At the GGA-PBE level, the barium titanium tin oxide Ba₂TiSnO₆ in Pmm2 (ε_biax = -2.4% in the (100) plane) shows a lattice parameter a of 4.179 angstrom, a b-axis length of 7.969 angstrom, a unit cell dimension c of 4.094 angstrom, a crystallographic density Dx of 6.542 g/cm³, a mean nearest-neighbor separation of 2.140 angstrom and a shortest Ba–neighbor distance in the first coordination shell of 2.799 angstrom.